At the PBEsol + non-self-consistent spin-orbit coupling on rescaled r2SCAN geometries level, an isolated 0.48 nm thick (0001) slab of MoP (space group P-6m2) (3 atomic layers, both faces Mo-terminated, 300 K, current along [11-20]) (remark: not checked against measurements) shows a ballistic conductance per unit width G/W of 7.66 G₀/nm, a specific ballistic conductance Gb/A of 1.25 ×10¹⁵ S/m², a ballistic conductance per unit area relative to bulk of 2.00 and a conductivity normalised by its bulk value at the same constant τ of 1.58.
At the PBEsol on rescaled r2SCAN geometries level, a free-standing 1.05 nm thick (110) film of RhAl (space group Pm-3m) (5 atomic layers, with 8 O atoms/nm² adsorbed in an ordered layer on the top face, 300 K, current along [001]) (remark: not checked against measurements) shows a ballistic conductance per unit width G/W of 8.37 G₀/nm, a specific ballistic conductance Gb/A of 0.617 ×10¹⁵ S/m², a ballistic conductance per unit area relative to bulk of 1.28, a conductivity normalised by its bulk value at the same constant τ of 0.900 and a ballistic conductance ratio G/G_clean (same crystallographic direction) of 0.916.
At the PBEsol on rescaled r2SCAN geometries level, a free-standing 0.45 nm thick (110) film of W (space group Im-3m) (2 atomic layers, 300 K, current along [001]) (remark: not checked against measurements) shows a ballistic Landauer conductance per unit width at μ − EF = -0.2 eV of 8.55 G₀/nm, a ballistic Landauer conductance per unit width at μ − EF = -0.1 eV of 9.31 G₀/nm, a ballistic Landauer conductance per unit width at μ − EF = +0.1 eV of 10.2 G₀/nm and a ballistic Landauer conductance per unit width at μ − EF = +0.2 eV of 9.56 G₀/nm.
At the PBEsol on rescaled r2SCAN geometries level, an isolated 2.2 nm thick (111) slab of Rh (space group Fm-3m) (10 atomic layers, 300 K, current along [1-21]) (remark: not checked against measurements; functionals differ widely on its moments) shows a ballistic Landauer conductance per unit width at μ − EF = -0.2 eV of 53.5 G₀/nm, a ballistic Landauer conductance per unit width at μ − EF = -0.1 eV of 52.9 G₀/nm, a ballistic Landauer conductance per unit width at μ − EF = +0.1 eV of 50.2 G₀/nm and a ballistic Landauer conductance per unit width at μ − EF = +0.2 eV of 50.7 G₀/nm.
According to PBEsol + non-self-consistent spin-orbit coupling on rescaled r2SCAN geometries, an isolated 1.12 nm thick (111) slab of RuAl (space group Pm-3m) (13 atomic layers, both faces Al-terminated, 300 K, current along [10-1]) (remark: not checked against measurements) has a ballistic conductance per unit width G/W of 10.7 G₀/nm, a specific ballistic conductance Gb/A of 0.740 ×10¹⁵ S/m², a ballistic conductance per unit area relative to bulk of 0.554 and a conductivity normalised by its bulk value at the same constant τ of 0.220.
At the RPBE on rescaled r2SCAN geometries level, a free-standing 1.02 nm thick (100) film of Al3Sc (space group Pm-3m) (5 atomic layers, both faces Al-terminated, with 6 F atoms/nm² adsorbed in an ordered layer on the top face, 300 K, current along [011]) (remark: not checked against measurements) shows a ballistic conductance per unit width G/W of 5.08 G₀/nm, a specific ballistic conductance Gb/A of 0.380 ×10¹⁵ S/m², a ballistic conductance per unit area relative to bulk of 0.677, a conductivity normalised by its bulk value at the same constant τ of 0.505 and a ballistic conductance ratio G/G_clean (same crystallographic direction) of 0.704.
At the PBEsol + non-self-consistent spin-orbit coupling on rescaled r2SCAN geometries level, an isolated 1.48 nm thick (110) slab of IrAl (space group Pm-3m) (7 atomic layers, 300 K, current along [001]) (remark: not checked against measurements) shows a ballistic conductance per unit width G/W of 11.0 G₀/nm, a specific ballistic conductance Gb/A of 0.578 ×10¹⁵ S/m², a ballistic conductance per unit area relative to bulk of 1.77 and a conductivity normalised by its bulk value at the same constant τ of 1.51.
According to r2SCAN meta-GGA, an isolated 1.17 nm thick (110) slab of Nb (space group Im-3m) (5 atomic layers, 300 K, current along [1-1-1]) (remark: not checked against measurements) has a ballistic Landauer conductance per unit width at μ − EF = -0.2 eV of 23.3 G₀/nm, a ballistic Landauer conductance per unit width at μ − EF = -0.1 eV of 21.9 G₀/nm, a ballistic Landauer conductance per unit width at μ − EF = +0.1 eV of 19.5 G₀/nm and a ballistic Landauer conductance per unit width at μ − EF = +0.2 eV of 18.5 G₀/nm.
At the RPBE on rescaled r2SCAN geometries level, an isolated 0.37 nm thick (10-10) slab of NbSi2 (space group P6222) (5 atomic layers, both faces Si-terminated and cut 0.66 Å above the next Si layer, 300 K, current along [0001]) (remark: not checked against measurements; very sensitive to the Fermi level) shows a ballistic conductance per unit width G/W of 1.55 G₀/nm, a specific ballistic conductance Gb/A of 0.323 ×10¹⁵ S/m², a ballistic conductance per unit area relative to bulk of 0.949 and a conductivity normalised by its bulk value at the same constant τ of 0.755.
At the r2SCAN meta-GGA level, a free-standing 0.7 nm thick (110) film of Ta (space group Im-3m) (3 atomic layers, with 6.5 N atoms/nm² adsorbed in an ordered layer on the top face, 300 K, current along [1-1-1]) (remark: not checked against measurements) shows a ballistic Landauer conductance per unit width at μ − EF = -0.2 eV of 8.03 G₀/nm, a ballistic Landauer conductance per unit width at μ − EF = -0.1 eV of 8.22 G₀/nm, a ballistic Landauer conductance per unit width at μ − EF = +0.1 eV of 7.57 G₀/nm and a ballistic Landauer conductance per unit width at μ − EF = +0.2 eV of 8.31 G₀/nm.
According to PBEsol + non-self-consistent spin-orbit coupling on rescaled r2SCAN geometries, an isolated 3.08 nm thick (111) slab of Ag (space group Fm-3m) (13 atomic layers, 300 K, current along [10-1]) (remark: not checked against measurements) has a ballistic conductance per unit width G/W of 36.0 G₀/nm, a specific ballistic conductance Gb/A of 0.918 ×10¹⁵ S/m², a ballistic conductance per unit area relative to bulk of 0.992 and a conductivity normalised by its bulk value at the same constant τ of 0.939.
According to r2SCAN meta-GGA, a free-standing 0.72 nm thick (100) film of NiAl (space group Pm-3m) (5 atomic layers, both faces Al-terminated, with 6.1 O atoms/nm² adsorbed in an ordered layer on the top face, 300 K, current along [011]) (remark: not checked against measurements) has a ballistic conductance per unit width G/W of 8.26 G₀/nm, a specific ballistic conductance Gb/A of 0.894 ×10¹⁵ S/m², a ballistic conductance per unit area relative to bulk of 0.870 and a conductivity normalised by its bulk value at the same constant τ of 0.658.
According to RPBE on rescaled PBEsol geometries, a free-standing 0.8 nm thick (111) film of Co (space group Fm-3m) (4 atomic layers, 300 K, current along [10-1]) (remark: not checked against measurements; a lower magnetic state may have been missed) has a ballistic Landauer conductance per unit width at μ − EF = -0.2 eV of 13.5 G₀/nm, a ballistic Landauer conductance per unit width at μ − EF = -0.1 eV of 12.5 G₀/nm, a ballistic Landauer conductance per unit width at μ − EF = +0.1 eV of 13.1 G₀/nm and a ballistic Landauer conductance per unit width at μ − EF = +0.2 eV of 14.3 G₀/nm.
At the r2SCAN meta-GGA level, a free-standing 0.84 nm thick (111) film of PtAl (space group P213) (12 atomic layers, unlike faces with the top one Pt-terminated and cut 0.87 Å above the next Al layer, 300 K, current along [1-21]) (remark: not checked against measurements) shows a ballistic Landauer conductance per unit width at μ − EF = -0.2 eV of 3.70 G₀/nm, a ballistic Landauer conductance per unit width at μ − EF = -0.1 eV of 3.69 G₀/nm, a ballistic Landauer conductance per unit width at μ − EF = +0.1 eV of 2.15 G₀/nm and a ballistic Landauer conductance per unit width at μ − EF = +0.2 eV of 1.97 G₀/nm.
At the RPBE on rescaled r2SCAN geometries level, an isolated 0.77 nm thick (100) slab of NiSi (space group Pnma) (12 atomic layers, both faces Si-terminated and cut 0.87 Å above the next Ni layer, with 5.4 H atoms/nm² adsorbed in an ordered layer on the top face, 300 K, current along [010]) (remark: not checked against measurements) shows a ballistic conductance per unit width G/W of 6.55 G₀/nm, a specific ballistic conductance Gb/A of 0.651 ×10¹⁵ S/m², a ballistic conductance per unit area relative to bulk of 1.16, a conductivity normalised by its bulk value at the same constant τ of 0.603 and a ballistic conductance ratio G/G_clean (same crystallographic direction) of 1.04.
According to r2SCAN meta-GGA, a free-standing 1.24 nm thick (111) film of NiSi2 (space group Fm-3m) (12 atomic layers, both faces Si-terminated and cut 0.78 Å above the next Ni layer, with 8 H atoms/nm² adsorbed in an ordered layer on the top face, 300 K, current along [1-21]) (remark: not checked against measurements) has a ballistic conductance per unit width G/W of 7.21 G₀/nm, a specific ballistic conductance Gb/A of 0.449 ×10¹⁵ S/m², a ballistic conductance per unit area relative to bulk of 0.786, a conductivity normalised by its bulk value at the same constant τ of 0.846 and a ballistic conductance ratio G/G_clean (same crystallographic direction) of 0.917.
At the RPBE on rescaled r2SCAN geometries level, an isolated 0.99 nm thick (110) slab of CuAl2 (space group I4/mcm) (9 atomic layers, both faces Al-terminated and cut 1.35 Å above the next Al layer, with 4.9 O atoms/nm² adsorbed in an ordered layer on the top face, 300 K, current along [1-1-1]) (remark: not checked against measurements) shows a ballistic Landauer conductance per unit width at μ − EF = -0.2 eV of 7.31 G₀/nm, a ballistic Landauer conductance per unit width at μ − EF = -0.1 eV of 7.43 G₀/nm, a ballistic Landauer conductance per unit width at μ − EF = +0.1 eV of 7.31 G₀/nm and a ballistic Landauer conductance per unit width at μ − EF = +0.2 eV of 6.77 G₀/nm.
At the PBEsol on rescaled r2SCAN geometries level, an isolated 4.04 nm thick (100) slab of Ir (space group Fm-3m) (21 atomic layers, 300 K, current along [001]) (remark: not checked against measurements; a lower magnetic state may have been missed) shows a ballistic conductance per unit width G/W of 92.4 G₀/nm, a specific ballistic conductance Gb/A of 1.78 ×10¹⁵ S/m², a ballistic conductance per unit area relative to bulk of 0.864 and a conductivity normalised by its bulk value at the same constant τ of 0.731.
At the r2SCAN meta-GGA level, an isolated 1.28 nm thick (0001) slab of WC (space group P-6m2) (9 atomic layers, both faces W-terminated, 300 K, current along [11-20]) (remark: not checked against measurements) shows a ballistic Landauer conductance per unit width at μ − EF = -0.2 eV of 7.37 G₀/nm, a ballistic Landauer conductance per unit width at μ − EF = -0.1 eV of 7.08 G₀/nm, a ballistic Landauer conductance per unit width at μ − EF = +0.1 eV of 5.79 G₀/nm and a ballistic Landauer conductance per unit width at μ − EF = +0.2 eV of 5.27 G₀/nm.
According to PBEsol on rescaled r2SCAN geometries, a free-standing 1.39 nm thick (110) film of Cu (space group Fm-3m) (11 atomic layers, 300 K, current along [1-10]) (remark: not checked against measurements) has a ballistic Landauer conductance per unit width at μ − EF = -0.2 eV of 20.8 G₀/nm, a ballistic Landauer conductance per unit width at μ − EF = -0.1 eV of 21.2 G₀/nm, a ballistic Landauer conductance per unit width at μ − EF = +0.1 eV of 21.5 G₀/nm and a ballistic Landauer conductance per unit width at μ − EF = +0.2 eV of 22.1 G₀/nm.
At the RPBE on rescaled r2SCAN geometries level, an isolated 0.61 nm thick (111) slab of CoSi2 (space group Fm-3m) (6 atomic layers, both faces Si-terminated and cut 0.77 Å above the next Co layer, with 8.2 O atoms/nm² adsorbed in an ordered layer on the top face, 300 K, current along [1-21]) (remark: not checked against measurements) shows a ballistic Landauer conductance per unit width at μ − EF = -0.2 eV of 4.82 G₀/nm, a ballistic Landauer conductance per unit width at μ − EF = -0.1 eV of 6.63 G₀/nm, a ballistic Landauer conductance per unit width at μ − EF = +0.1 eV of 6.31 G₀/nm and a ballistic Landauer conductance per unit width at μ − EF = +0.2 eV of 5.67 G₀/nm.
At the RPBE on rescaled r2SCAN geometries level, a free-standing 2.98 nm thick (001) film of TiSi2 (space group Fddd) (with a the shortest axis and c the longest, 14 atomic layers, 300 K, current along [100]) (remark: not checked against measurements) shows a ballistic conductance per unit width G/W of 21.2 G₀/nm, a specific ballistic conductance Gb/A of 0.545 ×10¹⁵ S/m², a ballistic conductance per unit area relative to bulk of 0.825 and a conductivity normalised by its bulk value at the same constant τ of 0.661.
At the PBEsol + non-self-consistent spin-orbit coupling on rescaled r2SCAN geometries level, an isolated 0.75 nm thick (111) slab of Mo3Al (space group Pm-3n) (11 atomic layers, both faces Al-terminated, 300 K, current along [1-21]) (remark: not checked against measurements) shows a ballistic conductance per unit width G/W of 2.21 G₀/nm, a specific ballistic conductance Gb/A of 0.230 ×10¹⁵ S/m², a ballistic conductance per unit area relative to bulk of 0.457 and a conductivity normalised by its bulk value at the same constant τ of 0.109.
According to PBEsol + non-self-consistent spin-orbit coupling, an isolated 2.94 nm thick (111) slab of Pt (space group Fm-3m) (13 atomic layers, 300 K, current along [1-21]) (remark: not checked against measurements) has a ballistic Landauer conductance per unit width at μ − EF = -0.2 eV of 60.3 G₀/nm, a ballistic Landauer conductance per unit width at μ − EF = -0.1 eV of 62.4 G₀/nm, a ballistic Landauer conductance per unit width at μ − EF = +0.1 eV of 49.0 G₀/nm and a ballistic Landauer conductance per unit width at μ − EF = +0.2 eV of 44.4 G₀/nm.